Calculated properties

m-ZrO₂, nickel-for-zirconium substitution (NiZr), total spin moment of 1 μB in the +1 charge state and 2 μB in the 0 charge state by DFT-HSE06 (remark: the same atoms are lower as another defect; the host also self-traps holes; such energies were too low in their lab check) -> vertical excitation energy from the VBM to the defect level, initial charge state +1 1.92 eV
Al–Sb bond cleavage in Al(OH)₂(H₂O)-SbH₂ (a cluster model of AlSb) by HCl in aqueous solution, explicit solvation by 3 extra waters, 1 molar etchant in preassociated form, bond from metal to entering group formed first by r²SCAN-D4/SMD//B3LYP-D4 (remark: this method missed its lab check; the change with temperature is unreliable; the metal has fewer neighbors than in many solids, so may react far more easily than its film; the metal may hold too few waters; ωB97M-V's barriers on metals are below measured ones) -> base-10 logarithm of the per-bond Eyring rate in s⁻¹ at 80 °C and a pre-associated etchant concentration of 1 mol L⁻¹ 7.3